{"compound": "Cu2Sb (001) surface", "space_group": "P4/nmm", "system": "12.3 Å film", "method": "r²SCAN+SOC", "remark": "doubtful: it includes the strain energy of another functional's geometry", "E_surf [J m⁻²]": 0.55}